Calculated properties

surface decomposition of WOCl3* to WCl3* + O* on the Si termination of tetragonal-phase WSi2(112) by harmonic transition-state theory on r2SCAN+rVV10//rev-vdW-DF2 (remark: the same calculation in rev-vdW-DF2 missed its lab check on barriers; the surface itself rearranges; the saddle has no imaginary mode on a rigid slab; further bonds break past the saddle) → log10 of the forward rate constant in s⁻¹ (200 °C) 11.6, log10 of the forward rate constant in s⁻¹ (300 °C) 11.9, log10 of the forward rate constant in s⁻¹ (400 °C) 12.0, log10 of the backward rate constant in s⁻¹ (300 °C, per site at unit coverages) 0.7
SiH4 on an initially clean (10-10) surface of GaN, coverage 1.01 per nm², intact by RPA@PBEsol//r2SCAN+rVV10 (remark: not checked against measurements; at best metastable, as a reacted form is lower in r2SCAN+rVV10) → adsorption energy (negative if bound) -0.29 eV
gaseous WOCl4(OH2)⁺, doublet, cation of: aquatetrachlorooxotungsten by ωB97X-D3(BJ) → smallest Cl-W-O angle 79 degrees, largest Cl-W-O angle 100 degrees, O-W-O angle 176 degrees
beta-gallia, O-site vacancy (V(O)), charge +1, spin 1/2, on the O site with 3 Ga at a mean 1.91 Å, about Cs symmetry, nucleus: O with 4 Ga at 1.92 to 2.09 Å, 4.23 Å from the atom with the most spin by HSE (remark: this charge is never the stable one) → net p spin on the atom (in its PAW sphere) 0.010 electrons